atomic H adsorbed on Ir(111), with a quarter layer of O in fcc hollows (2×2), coverage 0.98 per nm² / RPBE / d_min(H_ads-Ir_surf): 1.60 Å